Calculated properties

HfNb2TiO8 in No. 6, -2.4% uniaxial strain along [100] by r2SCAN meta-GGA → first-shell Ti bond distance (max.) 2.022 angstrom, mean ε_trans 0.928 %
BiSbS3, free-standing 2D crystal, on the lattice of BiSbSe3 by DFT-LDA → theoretical bandgap 0.49 eV
In2GaAlP4 in No. 111 by PW91 → theoretical bandgap 1.12 eV [experimental value: Al0.25Ga0.25In0.5P (alloy, F-43m): band gap 2.25 eV (disordered alloy, at direct-indirect crossover composition)]
ordered Sc0.5Al0.5N in No. 123 by r2SCAN meta-GGA → formation energy per atom -1.65 eV atom⁻¹
MnFePtCo5 in No. 47 by BLYP → magnetization M 1.53 μB/atom
B2S2Te in I41md, -3.6% uniaxial strain along [110] by DFT (PBE) → average volume per atom 16.7 A^3/atom
SnOS in No. 198 by r2SCAN meta-GGA → Poisson's ratio (Hill) 0.412, aggregate compressional wave velocity V_P 4.932 km s⁻¹, transverse wave speed c_T in a polycrystalline solid 1.908 km s⁻¹, θ_D from elastic constants 257.4 K
Al3AsS3 in No. 160 by r2SCAN meta-GGA (remark: doubtful) → mean density of states in a window of roughly ±0.2 eV centred on E_F 0.467 states/eV per atom
ordered Mg0.125Zn0.875O in No. 8 by PBE+D3(BJ) → CBM effective mass 0.19 m_0
SnGeSi8C10 in No. 6, +5.4% shear strain between [001] and [010] by PET-MAD-S 1.6+D3(BJ) (machine-learned potential) → E(ε) − E(0) 13.33 meV per atom, stress in shear 7.257 GPa
SbI3Cl8 in No. 2, +0.5% uniaxial strain along [100] by PBE+D3(BJ) → first-shell I bond distance (max.) 2.918 angstrom
TaNb2TiCo8 in No. 156, +1% uniaxial strain along [0001] by PET-OMat-S (machine-learned potential) → E(ε) − E(0) 1.096 meV per atom, uniaxial normal stress (compression negative) 2.728 GPa